{"compound": "MgHf3N4", "space_group": "Pm-3m, No. 221", "method": "rSCAN", "DOS near EF (about ±0.2 eV) [states/eV per atom]": 0.145}
{"compound": "MgSc4Ag2Zn", "space_group": "R-3m, No. 166", "method": "DFT (PBEsol)", "DOS near EF (about ±0.2 eV) [states/eV per atom]": 1.045, "modulus of rigidity (Hill average) [GPa]": 31.52, "VRH-averaged elastic modulus E [GPa]": 83.30, "single-crystal elastic constant C11 [GPa]": 131.8, "single-crystal elastic constant C12 [GPa]": 58.97, "single-crystal elastic constant C13 [GPa]": 42.90}
{"compound": "β-MoGe2", "method": "vdW-DF-cx", "DOS near EF (about ±0.2 eV) [states/eV per atom]": 0.247, "average electron speed at the Fermi level [10⁵ m/s]": 3.880}
{"compound": "AsSe", "space_group": "P63/mmc", "system": "at 4.5 GPa", "method": "r2SCAN+D3(BJ)", "remark": "doubtful", "DOS near EF (about ±0.2 eV) [states/eV per atom]": 0.498}
{"compound": "RuRhCo2Al4", "space_group": "I4/mmm, No. 139", "system": "ε_biax = -1.5% in the (001) plane", "method": "SCAN+rVV10", "DOS near EF (about ±0.2 eV) [states/eV per atom]": 0.238}
{"compound": "IrSnS4", "space_group": "P2/m, No. 10", "method": "r2SCAN+D3(BJ)", "DOS near EF (about ±0.2 eV) [states/eV per atom]": 0.443, "modulus of rigidity (Hill average) [GPa]": 35.95, "VRH-averaged elastic modulus E [GPa]": 90.23, "Poisson's ratio from the Hill-averaged bulk and shear moduli": 0.255}
{"compound": "Mn2Co4AlGe", "space_group": "P4/mmm, No. 123", "system": "-1.5% [001] uniaxial strain", "method": "DFT (r2SCAN)", "DOS near EF (about ±0.2 eV) [states/eV per atom]": 0.431, "spin polarization ratio near the Fermi energy [%]": 62.74, "maximum atom-resolved spin moment [μ_B]": 3.096, "elastic strain energy [meV/atom]": 1.608, "longitudinal stress in uniaxial tension (+) or compression (−) [GPa]": -2.875}
{"compound": "FePtNi3", "space_group": "Cmcm, No. 63", "method": "SOGGA", "DOS near EF (about ±0.2 eV) [states/eV per atom]": 0.987, "spin polarization ratio near the Fermi energy [%]": -52.54, "maximum atom-resolved spin moment [μ_B]": 2.865}